Au₃Ag₂ (I4/mmm) by GGA-PBEsol (remark: without LO-TO splitting) -> highest Γ-point phonon frequency 162 cm⁻¹
Zn₆S₂Te₃Se (P1) by PET-MAD-S 1.6 (machine-learned potential) -> V/N 24.3 A^3/atom